Simulation summary

BiSbSe2Te, substitutional I impurity at the Se site (next to 1 Bi and 2 Sb) in a sheet, 1 out of 8 by GGA-PBEsol -> lattice parameter along the a axis 4.239 Å, cell length b 7.285 Å, vertical distance between the top and bottom atoms 7.405 Å, mean distance between the dopant and its 3 nearest neighbours 3.195 Å, relative change in area per atom 4.650 %
zirconium carbosulfide MAX phase, (11-20) face, d_slab = 6.8 Å by GGA-PBE -> mean nearest-neighbour (NN) spacing 2.323 Å, extent of the slab's atomic coordinates along the surface normal 5.560 Å, smallest interatomic separation 2.214 Å
orthorhombic LaCuPt4 (Cmmm) by PET-OMat-S (machine-learned potential) -> compression modulus 155 GPa
monoclinic Ga3AsP2O12 (C2) by r²SCAN -> calculated band gap 4.53 eV
orthorhombic Zr2NbMoN4 (Pmm2), substitutional Ta impurity at the Nb site, 1 out of 4 by r2SCAN+rVV10 -> mean density of states in a window of roughly ±0.4 eV centred on EF 0.370 states/eV per atom
zincblende gallium phosphide, (110) face, d_slab = 11.7 Å by HSE06@PBE -> calculated direct gap Eg,dir 2.492 eV [experiment: bulk GaP (F-43m): smallest direct gap = 2.88 eV]
MoSeTe (P-3m1), sheet, 1 layer by LDA (remark: doubtful) -> EA 3.75 eV
hexagonal MgZnSe2 (P6_3mc) by MACE-MPA-0 (machine-learned potential) -> GH 20.47 GPa, VRH-averaged elastic modulus E 54.09 GPa, C11 80.73 GPa, C12 40.06 GPa, C13 30.94 GPa, C33 88.12 GPa
LiBO2 (P21/c), (010) surface, 8.7 Å film by LAK (remark: doubtful: it includes the strain energy of another functional's geometry) -> surface formation energy 0.78 J m-2
Ga4PN3 (P-43m) by optB88-vdW -> ΔH_mix relative to GaP (F-43m) and GaN (F-43m) 202.5 meV/atom
tetragonal MnFe2Al (I4/mmm) by GGA-PBEsol -> lattice parameter along the a axis 3.959 Å, c lattice constant 5.589 Å
rhombohedral TiSiC2 (R3m), (11-20) face, d_slab = 8.0 Å by HSE03 -> calculated direct gap Eg,dir 1.361 eV
fcc nickel, (001) face, d_slab = 21.1 Å by GGA-PBEsol -> workfunction 5.00 eV [experiment: work function = 5.22 eV ((001) face)]
orthorhombic Hf2SiGeO8 (Immm) by MACE-MPA-0 (machine-learned potential) -> average volume per atom 10.7 Å³/atom
rhombohedral NbSTe (R3m), two-dimensional crystal, thickness of 3 layers by PBE+D3(BJ) -> calculated band gap 0.00 eV
B1 lithium chloride, substitutional Se impurity at the Cl site, 1 out of 27 by PBE+D3 -> calculated widest band gap in the vicinity of the Fermi level 5.186 eV, calculated ε(lowest unoccupied) − ε(highest occupied) 0.000 eV [experiment: undoped LiCl (rock salt, Fm-3m): band gap = 9.4 eV (mostly low-temperature values)]
trigonal NiTeSe (P3m1), (11-20) face, d_slab = 9.3 Å by PET-OMat-S (machine-learned potential) -> surface formation energy 0.60 J m-2
trigonal diniobium carbide (Nb2C) (P-3m1), (11-20) face, d_slab = 7.8 Å by GGA-PBE -> workfunction 3.38 eV
orthorhombic Ni2GeSi (Pmn2_1), (100) face, d_slab = 6.7 Å by GGA-PBE (remark: doubtful: it includes the strain energy of another functional's geometry) -> surface formation energy 1.79 J m-2
trigonal In3As2Sb (P3m1), (11-20) face, d_slab = 8.8 Å by PBE+D3 -> ionisation energy 4.67 eV
trigonal Hf2ZrSe6 (P-3m1), substitutional Cl impurity at the Se site (site 2 of 3), 1 out of 24 by GGA-PBE (remark: doubtful: it includes the strain energy of another functional's geometry) -> substitution energy -0.63 eV
wurtzite magnesium telluride, (11-20) face, d_slab = 13.7 Å by r²SCAN -> surface formation energy 0.35 J m-2
HfZrTiSe6, two-dimensional crystal by GGA-PBE -> calculated ε(lowest unoccupied) − ε(highest occupied) 0.168 eV
monoclinic Nb2Cr2CN (P2_1/m), (010) face, d_slab = 6.1 Å by HSE06 (remark: doubtful: this k-mesh is coarse for a metal) -> workfunction 3.70 eV